First-principles data

crystal & case & functional & remark & net Ru growth per cycle (100 °C) [atoms/nm²] & net Ru growth per cycle (200 °C) [atoms/nm²] \\
\hline
Ru(C$_6$H$_6$)(CHD)-based thermal ALD of Ru on a Ru(10-15) substrate with HCOOH as the counter-reactant & doses: 10 Pa for 2 s then 100 Pa for 10 s, with 5 s purges, chd: 1,3-cyclohexadiene & a mean-field microkinetic model on optB88-vdW//rev-vdW-DF2 (worse than guessing on published processes) & this model missed its lab check; every site acts as a step edge in the model; the precursor already loosens a ligand as it lands; the model has no sink for the precursor's carbon, so any that stays limits growth; no growth of Ru; that may be false, as this functional puts deposition too far uphill & 0.00 & 0.00 \\